Formula, Symmetry, Functional, Remark, Formation energy from the elements [eV atom⁻¹]
MgY2CoO6, R-3, r²SCAN, "doubtful: the run may have ended in a false, metastable or unconverged electronic or spin state", -2.84
ZrPdSn, Pnma, vdW-DF2, doubtful: it includes the strain energy of another functional's geometry, -0.35
rhombohedral Pb2Ta15O32, R-3, r²SCAN, -, -2.80
trigonal Li3CeBi2, P-3m1, HSE, doubtful: it includes the strain energy of another functional's geometry, -0.98
orthorhombic CaYCu2Ga4, Amm2, HSE, doubtful: it includes the strain energy of another functional's geometry, -0.48
CsSnBiI6, P-31c, GGA-PBEsol, -, -0.92
tetragonal Ta3Ir3RuAl, I4/mmm, TM, -, -0.61
trigonal In2Ga4P5As, P3m1, r²SCAN+rVV10, -, -0.41